DFT results

- cobalt nickel zinc germanide CoNiZnGe (No. 119): PBEsol (remark: without LO-TO splitting) top zone-centre optical mode 253 cm-1